Calculated properties

crystal & symmetry & case & functional & remark & result \\
\hline
HfSnS2Te2 & P2/m & - & DFT (LDA) & - & density of electronic states g(E) within roughly 0.2 eV on either side of the Fermi level 0.190 states/eV per atom \\
Mn$_{3}$N$_{2}$ & P4/mmm & C$_{\mathrm{N}}$, 1-in-16 replacement & DFT (r2SCAN) & - & substitution energy 1.6 eV \\
Ti$_{3}$Ga & Pm$\bar{3}$m & (111) facet, 13.7 Å slab & r2SCAN+SOC & - & work function 4.3 eV \\
In$_{4}$P$_{3}$Sb & R3m & (11$\bar{2}$0) facet, 8.5 Å slab & DFT (LDA) & - & CBM depth below vacuum 4.2 eV \\
LaPdGaAl & R3m & (11$\bar{2}$0) facet, 8.5 Å slab & DFT (PBEsol) & - & work function 3.8 eV \\
AgIn$_{5}$ & P4/mmm & (110) facet, 4.6 Å slab & rMS-RPBEl & - & work function 3.9 eV \\
CaIr$_{4}$Si$_{2}$ & P4$_{2}$/mnm & - & rev-vdW-DF2 & - & density of electronic states g(E) within roughly 0.4 eV on either side of the Fermi level 0.636 states/eV per atom \\
SrCuNiF6 & C2 & (100) surface, 8.1 Å film & DFT (r2SCAN) & - & surface energy σ 0.6 J/m^2 \\
TaPt3Ni & C2/c & - & DFT (PBEsol) & without LO-TO splitting & highest phonon wavenumber at q = 0 (without LO–TO splitting) 205 cm⁻¹ \\
Mg2Ir2Si & C2/m & Au substituting for Ir, 1 in 12 & OFR2 & - & substitution energy 1.2 eV \\
Ca$_{3}$Pd$_{2}$Au$_{7}$ & C2/m & (100) facet, 13.5 Å slab & MS0 & doubtful: it includes the strain energy of another functional's geometry & surface energy σ 1.0 J/m^2 \\
Tl$_{2}$Se$_{3}$ & P$\bar{1}$ & S$_{\mathrm{Se}}$ (site 2 of 2), 1-in-18 replacement & DD-RSH-CAM & - & calculated widest band gap in the vicinity of the Fermi level 0.921 eV; calculated HOMO-LUMO energy gap ΔE$_{HL}$ 0.921 eV \\
Ba$_{2}$Ca$_{2}$SbBiS & I4mm & - & mBEEF & doubtful: it includes the strain energy of another functional's geometry & enthalpy of formation -1.5 eV atom⁻¹ \\
Ag5Te2Se & C2/c & (010) surface, 13.4 Å film & r2SCAN+D3(BJ)-ATM & - & density of electronic states g(E) within roughly 0.2 eV on either side of the Fermi level 0.436 states/eV per atom \\
Sc4Ge2O & I4/mmm & Sn substituting for Ge, 1 in 10 & DFT (r2SCAN) & - & substitution energy 0.4 eV \\
BaSr$_{2}$CrF$_{8}$ & P$\bar{1}$ & (110) facet, 3.5 Å slab & hybrid DFT (HSE06) & - & magnetization M 0.3 μB per atom \\
MgCd$_{3}$S$_{2}$Se$_{2}$ & Amm2 & - & r2SCAN+D3(BJ)-ATM & - & calculated widest band gap in the vicinity of the Fermi level 1.683 eV; calculated HOMO-LUMO energy gap ΔE$_{HL}$ 1.683 eV \\
Cs$_{2}$PbGeBr$_{6}$ & I4/mmm & Cl$_{\mathrm{Br}}$, 1-in-18 replacement & hybrid DFT (HSE06) & - & substitution energy -0.3 eV \\
IrNi & R$\bar{3}$m & Pt$_{\mathrm{Ni}}$, 1-in-16 replacement & PET-OMat-S (machine-learned potential) & - & substitution energy 0.1 eV \\
Tl$_{2}$ReCl$_{2}$Br$_{4}$ & C2/m & (001) facet, 11.8 Å slab & SCAN+rVV10 & not the ground state; doubtful: it includes the strain energy of another functional's geometry & surface energy σ 0.1 J/m^2 \\
Y$_{6}$SbP$_{2}$Se$_{3}$ & P$\bar{1}$ & Br$_{\mathrm{P}}$, 1-in-6 replacement & mBEEF & - & density of electronic states g(E) within roughly 0.4 eV on either side of the Fermi level 0.349 states/eV per atom \\
Y$_{4}$N$_{2}$Te$_{3}$ & C2/m & (010) facet, 8.1 Å slab & HSEsol & - & CBM depth below vacuum 2.8 eV \\
La2Au & Pnma & (001) surface, 14.1 Å film & HSE03 & - & density of electronic states g(E) within roughly 0.2 eV on either side of the Fermi level 0.908 states/eV per atom \\
NaPSe$_{3}$ & C2/m & (010) facet, 11.5 Å slab & DFT (r2SCAN) & - & ionisation energy 4.7 eV \\
CoPtCu2 & I4/mmm & - & PBEsol+SOC & - & density of electronic states g(E) within roughly 0.2 eV on either side of the Fermi level 1.423 states/eV per atom; highest spin moment of any atom 1.727 μB; largest orbital moment magnitude on any atom 0.079 μB \\
CdZnTe2 & C2 & Ag substituting for Cd (site 2 of 3), 1 in 9 & r2SCAN+rVV10 & - & substitution energy 1.4 eV \\
PbSnS$_{2}$ & P$\bar{1}$ & neutral S$_{\mathrm{Sn}}$, 32-atom host supercell & DFT (r2SCAN) & doubtful: the cells may differ in a second way, such as a distortion that only some of them made, so their differences needn't come from the stated change & largest atomic shift in the host crystal 0.718 Å \\
BaPt$_{3}$ & R$\bar{3}$m & - & BEEF-vdW & - & density of electronic states g(E) within roughly 0.4 eV on either side of the Fermi level 0.480 states/eV per atom \\
RuNi$_{2}$Cu & R3m & (11$\bar{2}$0) facet, 7.7 Å slab & hybrid DFT (HSE06) & doubtful: it includes the strain energy of another functional's geometry & surface energy σ 1.7 J/m^2 \\
Mn$_{2}$FePtNi$_{4}$ & Cmmm & - & r2SCAN+rVV10 & - & magnetization M 1.7 μB per atom \\
Ti$_{5}$AlPb$_{2}$ & I4/mcm & (101) facet, 9.3 Å slab & hybrid DFT (HSE06) & doubtful: it includes the strain energy of another functional's geometry & surface energy σ 1.6 J/m^2 \\
MgSc$_{4}$Ag$_{5}$ & P4/mmm & - & DFT (r2SCAN) & - & volume 20 A^3/atom \\